Simulation summary

[rev-vdW-DF2] reaction WCp2* + O* → W(Cp)* + cyclo[CH(O)CHCHCHCH]* on W(110) (remark: the saddle is only one stage's, and another may be higher; DFT didn't follow the whole path): d(W–C) at the transition state for the bond being cleaved = 2.31 Å, C–O distance in the transition state, forming bond = 1.65 Å, magnitude of the TS imaginary frequency with the slab atoms held fixed = 209 cm⁻¹, q_ads(TS), net Bader charge = -1.69 e, ZPE(TS) − ZPE(reactant state) = 0.06 eV